First-principles data

formula & space group & system & functional & remark & result & experimental value \\
\hline
AlAsBGa2N3 & Pm & - & MACE-MPA-0 (machine-learned potential) & doubtful: the cell and its end members may not have kept one structure & ΔH_mix relative to Ga3AlN3As (Pm) and B3AlN3As (Pm) -24.15 meV per atom & - \\
MoCoRh5Ge & Pmmm & - & HSEsol & - & volume per atom 13.0 Å³/atom & - \\
NiAgO2 & P2/m & - & DFT (PBEsol) & - & formation energy per atom -0.58 eV atom⁻¹ & - \\
HgPd7 & Fm-3m & - & r2SCAN meta-GGA & - & near-Fermi-level density of states (DOS, window half-width ≈ 0.2 eV) 1.439 states/eV per atom & - \\
InN6Sc2Y3 & P-3m1 & - & DFT (PBEsol) & - & formation energy per atom -1.58 eV atom⁻¹ & - \\
Au2Ir & I4/mmm & - & DFT (PBEsol) & - & Drude ħω_p (c-axis component) 3.971 eV; bulk resistivity × MFP, directional mean 8.351 10⁻¹⁶ Ω m²; ab-plane ρ × λ 7.018 10⁻¹⁶ Ω m²; c-axis resistivity scaling figure of merit (ρ_0λ) 13.47 10⁻¹⁶ Ω m² & - \\
tricalcium tungstate & C2/m & uniaxially strained by -3% along [100] & DFT (PBEsol) & - & ε_∞ (isotropic average) 4.455; polarization-averaged long-wavelength refractive index 2.111 & - \\
Al3As3GaSb & P3m1 & - & PET-MAD-S 1.6 (machine-learned potential) & - & Hill-averaged shear modulus G_H 35.42 GPa; polycrystalline Young's modulus (Hill) 89.37 GPa; elastic stiffness constant C11 111.6 GPa; elastic stiffness constant C12 42.30 GPa; elastic stiffness constant C13 29.16 GPa; elastic stiffness constant C33 138.2 GPa & - \\
Co2NiGe2 & R3m & +0.8% uniaxial strain along [11-20] & DFT (PBEsol) & - & lowest optical phonon frequency at Γ (imaginary shown as negative) 134.1 1/cm & - \\
CdMg3S4 & R3m & pressurized to 0.5 GPa & DFT (PBEsol) & without LO-TO splitting & ω_max(Γ) 393 1/cm & - \\
MgSc2SnO6 & R3 & at 12 GPa & HSE06 hybrid DFT & - & calculated minimum direct band gap 6.041 eV & - \\
AgB2CuS4 & I-4 & - & DFT (PBEsol) & - & calculated minimum direct band gap 1.911 eV & - \\
N2ScZr & P4/mmm & uniaxially strained by -0.5% along [110] & HSE06 hybrid DFT & without LO-TO splitting & ω_max(Γ) 534 1/cm & - \\
AgCNS & Cm & - & HSE03 & - & highest Γ-point phonon frequency of the simulation cell 2258 1/cm & - \\
IrNbZr2 & Ama2 & - & HSE06 hybrid DFT & - & calculated band gap E_g 0.00 eV & - \\
rhombohedral barium titanate & - & - & evGW0@r2SCAN & - & calculated band gap E_g 4.35 eV & BaTiO3 (P4mm): band gap 3.2 eV (undoped) \\